Computed values

## magnesium cyanamide (MgCN2) [C2/m]
DFT-LDA results
directionally averaged hole effective mass (harmonic mean): 1.171 m_0

## KMgAs [P63mc], (11-20) surface, 6.7 Å film
GGA-PBEsol results
theoretical minimum vertical band gap: 0.747 eV

## TaNbCP [P-6m2]
SevenNet-l3i5 (machine-learned potential) results
remark: without LO-TO splitting
highest Γ-point phonon frequency: 487 cm-1

## tin disulfide (SnS2) [Fd-3m], (001) facet, d_slab = 10.4 Å
GGA-PBEsol results
theoretical E_g: 0.8 eV
experiment: bulk SnS2 (P-3m1): band gap 2.17 eV

## MoRu [Pm-3m], (110) surface, 13.2 Å film
GGA-PBE results
remark: doubtful: the cells may differ in a second way, such as a distortion that only some of them made, so their differences needn't come from the stated change
surface energy per unit area: 1.1 J/m^2

## Ge2SiN4 [P2_1/m]
GGA-PBEsol results
volume per atom: 12 A^3/atom

## SrAuAs [Cmcm], substitutional Si impurity at the As site, ε_biaxial = +3%, strain plane (10-10) in the ordered-cell basis, doping level 1/8
PBEsol+D3(BJ) results
remark: doubtful
net spin magnetic moment per cell: 0.128 Bohr magnetons
largest atomic spin magnetic moment: 0.018 Bohr magnetons

## Li2ClBr [P3m1], (11-20) surface, 16.0 Å film
GGA-PBEsol results
remark: doubtful
mean nearest-neighbor separation: 2.362 Å
height difference between the highest and lowest nuclei in the film: 14.52 Å
smallest interatomic separation: 2.254 Å

## In2AlN3, (100) film, about 10 Å thick (on the ordered crystal's own axes), with Ga for the outermost In
GGA-PBE results
ionization potential: 5.5 eV

## lanthanum niobate (LaNbO4) [I4_1/a], (001) facet, d_slab = 5.9 Å
GGA-PBE results
surface energy per unit area: 0.6 J/m^2

## SiGe2 [C222_1]
r2SCAN meta-GGA results
Si–neighbour distance averaged over the 4 closest atoms: 2.435 Å

## hexagonal lanthanum oxide(0001) slab [P-3m1], d_slab = 12.1 Å
PBE+D3 results
ionization potential: 5.5 eV

## BiSbTe3, neutral Bi-on-Sb antisite in a sheet, periodic cell with 20 atoms
HSE06@PBE results
theoretical widest gap in the density of states around E_F: 1.242 eV
theoretical E_LUMO − E_HOMO: 1.242 eV

## monoclinic cobalt monogermanide
MACE-MPA-0 (machine-learned potential) results
volume per atom: 13 A^3/atom

## K6BiSbS8 [Cm]
GGA-PBE results
theoretical density: 2.763 g/cm3
mean nearest-neighbor separation: 2.721 Å
unit cell dimension a: 11.55 Å
b lattice parameter: 10.90 Å
c-axis length: 7.844 Å
β angle of the conventional unit cell: 90.15 deg

## ZrPtGe2 [Pmn2_1]
GGA-PBE results
theoretical E_g: 0.0 eV